DFT results

* Hg2MgCdSTe3 (No. 6): PBE0 (remark: doubtful: it includes the strain energy of another functional's geometry) E_mix (ref. CdHg3STe3 and CdMg3STe3, both Pmm2) 6.590 meV/atom